[GGA-PBEsol] W2Nb2C3 [C2/m]: average DOS within approximately ±0.2 eV of the Fermi level = 0.405 states/eV per atom
[r²SCAN] Ru₄CoAl₅ [P4/mmm], constrained to the Cu₄CoAl₅ lattice: average DOS within approximately ±0.2 eV of the Fermi level = 0.641 states/eV per atom
[DFT-LDA] SrCd₆As₂ [P4/mmm], at 3 GPa (remark: doubtful): average DOS within approximately ±0.2 eV of the Fermi level = 0.360 states/eV per atom
[DFT-LDA] VRuGa [P6₃/mmc], constrained to the VNiGa lattice: average DOS within approximately ±0.2 eV of the Fermi level = 0.604 states/eV per atom
[GGA-PBEsol] MAX-phase Ti₂GaN, +1.6% uniaxial strain parallel to [11̄00]: average DOS within approximately ±0.2 eV of the Fermi level = 0.424 states/eV per atom, strain energy per atom = 2.635 meV/atom, σ_uniaxial (tensile > 0) = 4.148 GPa
[DFT-LDA] CuAgNi₂Al₂ [Amm2]: average DOS within approximately ±0.2 eV of the Fermi level = 0.448 states/eV per atom
[r²SCAN] Sr4Ag3Sn [Pmm2]: average DOS within approximately ±0.2 eV of the Fermi level = 0.672 states/eV per atom
[DFT-LDA] Mg₃Ni₂In₂ [R3̄m]: average DOS within approximately ±0.2 eV of the Fermi level = 0.331 states/eV per atom
[LDA (VWN)] ordered TiS₁.₅Te₀.₅ [P3m1], at 2 GPa: average DOS within approximately ±0.2 eV of the Fermi level = 0.356 states/eV per atom
[r²SCAN] YZn₄Ga₂ [Cmmm], at 5 GPa: average DOS within approximately ±0.2 eV of the Fermi level = 0.262 states/eV per atom, G_Hill = 52.67 GPa, Young's modulus (Voigt–Reuss–Hill average) = 135.9 GPa, polycrystalline Poisson's ratio ν (Hill average) = 0.290, longitudinal wave speed cL in a polycrystal = 4.960 km/s, speed of sound (shear waves, polycrystal) = 2.696 km/s
[HSE] Mo6Co [R-3m], at 1.5 GPa: average DOS within approximately ±0.2 eV of the Fermi level = 0.526 states/eV per atom, spin polarization P close to the Fermi level = 5.22 %, highest spin magnetic moment among all atomic sites = 2.143 Bohr magnetons
[AM05+SOC] Ti2AlN [P63/mmc]: average DOS within approximately ±0.2 eV of the Fermi level = 0.463 states/eV per atom
[r²SCAN] Cr2Ir [Fd-3m], +1% biaxial strain in the (001) plane: average DOS within approximately ±0.2 eV of the Fermi level = 0.692 states/eV per atom, strain energy per atom = 3.668 meV/atom, mean in-plane stress σ∥ (positive = tensile) = 4.824 GPa
[r²SCAN] CoPt₃ [Pm3̄m], ε = +1.5% along [110], all other strain components zero: average DOS within approximately ±0.2 eV of the Fermi level = 1.391 states/eV per atom, average Fermi velocity = 3.097 10⁵ m/s, spin polarization P close to the Fermi level = -55.86 %, highest spin magnetic moment among all atomic sites = 2.272 Bohr magnetons, strain energy per atom = 6.985 meV/atom, σ_uniaxial (tensile > 0) = 7.186 GPa; vs observed: unstrained CoPt3 (Cu3Au type, Pm-3m): ordered moment 1.64 μB (for Co, atomically ordered)
[vdW-DF3-opt2] L1₂-ordered Pt₃Ag, +1% uniaxial strain parallel to [110] (remark: doubtful): average DOS within approximately ±0.2 eV of the Fermi level = 0.936 states/eV per atom
[mBEEF] V₃Pd₂Pt [P4/mmm], +2.4% uniaxial strain parallel to [110]: average DOS within approximately ±0.2 eV of the Fermi level = 0.753 states/eV per atom
[r²SCAN+rVV10] AuPTe₂ [Pm]: average DOS within approximately ±0.2 eV of the Fermi level = 0.351 states/eV per atom, average Fermi velocity = 5.304 10⁵ m/s
[r²SCAN] TiNbSi₄ [F222], -3.6% uniaxial strain parallel to [010]: average DOS within approximately ±0.2 eV of the Fermi level = 0.244 states/eV per atom, strain energy per atom = 20.57 meV/atom, σ_uniaxial (tensile > 0) = -13.15 GPa
[r²SCAN] L10 NiFe [P4/mmm], +6.75% shear strain between [001] and [110]: average DOS within approximately ±0.2 eV of the Fermi level = 0.604 states/eV per atom, average Fermi velocity = 5.185 10⁵ m/s, spin polarization P close to the Fermi level = -56.06 %, highest spin magnetic moment among all atomic sites = 2.959 Bohr magnetons, strain energy per atom = 18.31 meV/atom, shearing stress = 7.979 GPa; vs observed: unstrained Fe0.5Ni0.5 (alloy, Fm-3m): ordered moment 2.54 μB (single crystal, for Fe, 300 K, disordered, neutron scattering)
[DFT-LDA] Sc2CuGe3 [P-6m2]: average DOS within approximately ±0.2 eV of the Fermi level = 0.440 states/eV per atom
[GGA-PBEsol] Y4SeTe5 [C2/m]: average DOS within approximately ±0.2 eV of the Fermi level = 0.178 states/eV per atom
[PBEsol+SOC] Mo2Ag2CuAl3 [P4mm]: average DOS within approximately ±0.2 eV of the Fermi level = 0.527 states/eV per atom
[HSE06+D3(BJ)] Sn2S3Te [P3m1], +3% uniaxial strain along [1-100]: average DOS within approximately ±0.2 eV of the Fermi level = 0.162 states/eV per atom
[PBEsol+SOC] Ti₂RuRhCo₂Al₂ [P4̄m2]: average DOS within approximately ±0.2 eV of the Fermi level = 0.481 states/eV per atom, highest spin magnetic moment among all atomic sites = 0.431 Bohr magnetons, largest magnitude of the atomic orbital moment μL = 0.016 Bohr magnetons
[r²SCAN] AuCu3-type UIn₃ (remark: not the ground state): average DOS within approximately ±0.2 eV of the Fermi level = 0.440 states/eV per atom, average Fermi velocity = 6.740 10⁵ m/s, spin polarization P close to the Fermi level = -0.64 %, G_Hill = 41.16 GPa, Young's modulus (Voigt–Reuss–Hill average) = 102.9 GPa, stiffness matrix element C11 = 116.1 GPa
[TM] IrSi₂ [C2/m]: average DOS within approximately ±0.2 eV of the Fermi level = 0.301 states/eV per atom
[TASK] Ni₅AlSe₂ [I4/mmm], (001) in-plane biaxial strain of +0.75%: average DOS within approximately ±0.2 eV of the Fermi level = 0.547 states/eV per atom
[SOGGA] ordered Mo₂In₀.₅Al₀.₅C [P6̄m2]: average DOS within approximately ±0.2 eV of the Fermi level = 0.547 states/eV per atom
[GGA-PBEsol] Hf2Ir2Co2InSn [P-4m2]: average DOS within approximately ±0.2 eV of the Fermi level = 0.437 states/eV per atom, spin polarization P close to the Fermi level = 23.55 %, highest spin magnetic moment among all atomic sites = 1.220 Bohr magnetons
[GGA-PBEsol] SnTi₃C₂Se₂ [P3m1], at 2 GPa: average DOS within approximately ±0.2 eV of the Fermi level = 0.376 states/eV per atom
[r²SCAN] Mg₄PdPt₂ [R3̄m]: average DOS within approximately ±0.2 eV of the Fermi level = 0.303 states/eV per atom, G_Hill = 39.87 GPa, Young's modulus (Voigt–Reuss–Hill average) = 105.1 GPa, stiffness matrix element C11 = 155.1 GPa, stiffness matrix element C12 = 76.83 GPa, stiffness matrix element C13 = 65.30 GPa
[vdW-DF2] BaSrIrMg [R3m]: average DOS within approximately ±0.2 eV of the Fermi level = 0.721 states/eV per atom